{"formula": "α-cristobalite SiO2(101) (Si-H coverage 4.9 nm⁻²)", "case": "(dimethylamino)trimethylsilane adsorbed, 10 Pa gas pressure, 1.63 nm² cell", "xc": "transition-state theory on HSE06-D3(BJ)//r²SCAN+rVV10", "remark": "not checked against measurements", "common logarithm of the fraction of sites occupied by the intact molecule at equilibrium at 250 °C, disregarding reactions": -8.7}